{"formula": "MgGa2GeN4", "sg": "Pnma", "xc": "r2SCAN", "net spin moment [μB per atom]": 0.0}
{"formula": "Li2NiN", "sg": "No. 63", "xc": "PBEsol", "net spin moment [μB per atom]": 0.0}
{"formula": "Y6Fe3Ni", "sg": "No. 38", "xc": "r2SCAN", "remark": "the magnetic order is undecided", "net spin moment [μB per atom]": 0.4}
{"formula": "B3NO6", "sg": "No. 1", "xc": "r2SCAN", "net spin moment [μB per atom]": 0.0}
{"formula": "Ba3Zn3N4", "sg": "P4/mmm", "xc": "r2SCAN", "net spin moment [μB per atom]": 0.0}
{"formula": "Ba3GaTiN4", "sg": "No. 15", "xc": "r2SCAN", "net spin moment [μB per atom]": 0.0}
{"formula": "La3Sc2AlO9", "sg": "C2/c", "xc": "r2SCAN", "net spin moment [μB per atom]": 0.0}
{"formula": "Tm4B3C4", "sg": "P-1", "xc": "r2SCAN", "remark": "4f moments left out", "net spin moment [μB per atom]": 0.0}
{"formula": "Zr5B3", "sg": "No. 140", "xc": "r2SCAN", "net spin moment [μB per atom]": 0.3}
{"formula": "SbTe3", "sg": "Im-3m", "xc": "r2SCAN+rVV10", "net spin moment [μB per atom]": 0.0}
{"formula": "Ni2Pd6Sb", "sg": "No. 12", "xc": "r2SCAN", "remark": "the magnetic order is undecided", "net spin moment [μB per atom]": 0.0}
{"formula": "Li4CoFeS4", "sg": "No. 1", "xc": "r2SCAN", "net spin moment [μB per atom]": 0.1}